DFT results

Formula; System; Method; Remark; Result
aqueous [Zr(C6H6O7)(H2O)5]²⁺; "square antiprismatic, singlet, ligand bound by 1 alcohol O and 2 carboxyl O, protonated at carboxyl O ×2; ligand, in any protonation state: citrate"; ωB97M-V/SMD//B3LYP-D4 with 12 explicit outer waters; -; net IAO charge on the outer-sphere waters 0.72 e
amorphous In-Ga-Zn oxide (In:Ga:Zn = 4:1:1); "O atom (bonded to 1 In, 1 Ga and 1 Zn; to 2 In, 1 Ga and 1 Zn without the defect; 3.15 Å from the defect) at an O vacancy (charge 0; the missing O was bonded to 2 In, 1 Ga and 1 Zn; nearest metals Ga at 1.3 Å, In at 2.0 Å, In at 2.4 Å, Zn at 2.5 Å and In at 3.5 Å)"; r2SCAN meta-GGA; "not checked against measurements; a learned potential made the glass; with the core hole its sign may differ"; "O 1s binding energy shift in the initial-state approximation, relative to the O mean in the pristine film -0.41 eV; O 1s binding energy shift without final-state effects, relative to the same atom in the absence of the defect -0.13 eV"
extra La atom in phosphosilicate glass with one P to eight Si; charge state +1, averaged over cells; DD-PBE0 on r²SCAN geometries; "not checked against measurements; the glass is a bond-switching model; a lower path may be missing; a saddle is unconfirmed"; Em (10 Å, from lowest-energy site) 3.08 eV
one Cr atom on suspended single-layer 1T-SnS₂ with a closest-spaced pair of V_S, one per face; -; RPBE on r²SCAN+rVV10 geometries; not checked against measurements; "trans-sheet penetration energy barrier measured from the as-landed position 1.55 eV; activation energy for penetration of the sheet from its lowest-energy site 2.90 eV"
gas-phase dissociative electron attachment e⁻ + WO2(NEtMe)2 → WO2(NEtMe) + NEtMe⁻; -; r²SCAN-D4//ωB97X-D3(BJ); not checked against measurements; thermodynamic threshold (T = 0 K) 3.20 eV
amorphous SiO2 with 4.1 OH per nm²; "reaction O-H* + MoO2Cl2 → O-MoO2Cl* + HCl at a full inhibitor layer of (diethylamino)trimethylsilane (bound by SiMe3(NEt2) + H* → SiC3H9* + C4H11N; 2.8 per nm²), less one molecule per cell,, 1.45 nm² cell, gas at 10 Pa"; transition-state theory on rev-vdW-DF2//r²SCAN+rVV10; "not checked against measurements; one patch of a glass that a learned potential made; the slab has a lower form; with estimated vibrations"; "log10 of the site-normalized net reaction rate in s⁻¹ at 250 °C, with competing channels neglected -3.3; log10 of the site-normalized net reaction rate in s⁻¹ at 400 °C, with competing channels neglected -2.6; log10 of the site-normalized net reaction rate in s⁻¹ at 550 °C, with competing channels neglected -2.1"
free-standing (011) slab of polar orthorhombic (Pca21) Hf₀.₅Zr₀.₅O₂ with 4 cation layers; Ps along c, interleaved Hf and Zr atomic layers, each surface carrying 3 H₂O and the positive one donating 1 H⁺ to the negative one, counts per 37 Å² cell; HSE06 on r²SCAN+rVV10 geometries; "not checked against measurements; sensitive to the arrangement of H; the k-mesh can miss a band edge"; "ionization potential of the positively poled surface 7.53 eV; ionization energy (IE) at the face with negative polarization charge 6.61 eV; EA of the positively polarized surface 1.99 eV; E_vac − E_CBM at the negative polar face 1.07 eV; calculated electronic band gap (counting any surface states) 5.54 eV"
amorphous InGaZnO₄; "Zn atom (bonded to 4 O; 3.30 Å from the defect) at an O vacancy (charge 0; the missing O was bonded to 1 In and 3 Zn; nearest metals Zn at 1.6 Å, In at 1.7 Å, Zn at 1.8 Å, Zn at 2.8 Å and Zn at 3.3 Å)"; LAK on r²SCAN geometries; "such values missed their lab check; a learned potential made the glass; includes a lasting rearrangement of the glass"; ⁶⁷Zn quadrupole coupling C_Q (eQV_zz/h) 30.0 MHz
nonpolar o-phase (Pbcn) ZrO₂ (111) film with 8 layers of metal ions and vacuum on both sides; indices in the a, b, c = 5.0, 5.6, 5.2 Å setting, adsorbate-free; LDA on r²SCAN+rVV10 geometries; not checked against measurements; bulk energy of the parent phase with respect to monoclinic P21/c bulk 198.1 meV per cation
benzene adsorbed on bare β-Mo2N(001); 0.69 intact molecules per nm²; rev-vdW-DF2; "the same calculation in r2SCAN+rVV10 missed its lab check; the surface is metastable, as it has a lower form"; adsorption energy, defined as E(adsorbate/surface) − E(surface) − E(free adsorbate) -2.40 eV
gaseous InMe2(GeH3); name: (germyl)dimethylindium; B2GP-PLYP-D3(BJ)//ωB97X-D3(BJ); not checked against measurements; "vertical ionization energy 8.71 eV; IP_ad 7.82 eV; E(neutral) − E(anion) with both at the neutral equilibrium geometry 0.08 eV; adiabatic electron affinity 0.67 eV; vertical detachment energy (VDE) of the anion 1.42 eV"
alpha-aluminum(III) oxide; substitutional Zn impurity at the Al site, charge +1, spin 1, about C3 symmetry, nucleus: Al with 6 O at 1.84 to 1.99 Å, 1.99 Å from the atom with the most spin; HSE06 hybrid DFT; -; "quadrupole coupling constant CQ(²⁷Al) 4.22 MHz; quadrupole asymmetry parameter 0.00; Voronoi spin population of the atom -0.008 electrons; integrated s spin density inside the atomic PAW sphere -0.002 electrons; atomic p spin population ρp (PAW sphere) -0.004 electrons; integrated d spin density inside the atomic PAW sphere -0.002 electrons"
missing O atom with H added, near the boundary of amorphous SiO₂ on amorphous InGaZnO₄; a-InGaZnO₄ side of interface 1, d = 2.2 Å; HSE06 hybrid DFT; "one site in one model; a metastable level; the passivant doesn't stay bonded at the defect; includes a wider rearrangement of the stack; its depth differs with its charge; this method missed its lab check"; thermodynamic charge-state transition energy (+2/+1) measured from the valence band top of amorphous InGaZnO₄ 1.62 eV
splitting of Mo(CH₃)Br₃* into co-products MoBr₃* and CH₃* on the (110) face of molybdenum; -; rev-vdW-DF2; "this method missed its lab check; the path may rise further; only an estimate, as no saddle converged; a reactant or product has no intact minimum; further bonds break past the saddle"; activation barrier relative to the adsorbed reactant 0.05 eV
gas-phase reaction GaH2(iPr) → GaH3 + propene; -; PBE0-D3(BJ); the same calculation in ωB97M-V missed its lab check; "enthalpy of activation, ΔH‡, at T = 298 K for one step 126.3 kJ/mol; entropy of activation at 298 K and 1 bar (one step) -14 J/(mol K)"
surface reaction W(CH₂)(CH₃)_ads → W(CH₃)_ads + CH₂_ads on tetragonal WSi₂(112), Si termination; -; r²SCAN+rVV10//rev-vdW-DF2; the same calculation in rev-vdW-DF2 missed its lab check; activation barrier relative to the adsorbed reactant 1.39 eV